DFT results

Calculations on Zr2ZnAl (No. 123) with DFT-PBEsol yield an elastic Debye temperature of 343.6 K.